r2SCAN+rVV10 gives K$_2$TeCl$_5$ (space group Cmcm, orthorhombic) an imaginary part of the dielectric constant due to interband transitions at 0.5 eV of 0.00, an imaginary part of the dielectric constant due to interband transitions at 0.75 eV of 0.00, an imaginary part of the dielectric constant due to interband transitions at 1 eV of 0.00, an imaginary part of the dielectric constant due to interband transitions at 1.25 eV of 0.00, an imaginary part of the dielectric constant due to interband transitions at 1.5 eV of 0.01 and an imaginary part of the dielectric constant due to interband transitions at 2 eV of 0.04. r2SCAN predicts that CuRhLa (space group P-6m2, hexagonal) has an imaginary part of the dielectric constant due to interband transitions at 3 eV of 16 and an imaginary part of the dielectric constant due to interband transitions at 5 eV of 6.4. r2SCAN gives Al$_4$GaAu$_2$La (space group P4/nmm, tetragonal) an imaginary part of the dielectric constant due to interband transitions at 0.5 eV of 49, an imaginary part of the dielectric constant due to interband transitions at 0.75 eV of 43, an imaginary part of the dielectric constant due to interband transitions at 1 eV of 29, an imaginary part of the dielectric constant due to interband transitions at 1.25 eV of 20, an imaginary part of the dielectric constant due to interband transitions at 1.5 eV of 13 and an imaginary part of the dielectric constant due to interband transitions at 2 eV of 16. r2SCAN gives Zn$_3$CaSi$_2$ (space group C2/m, monoclinic) an imaginary part of the dielectric constant due to interband transitions at 3 eV of 25 and an imaginary part of the dielectric constant due to interband transitions at 5 eV of 7.2.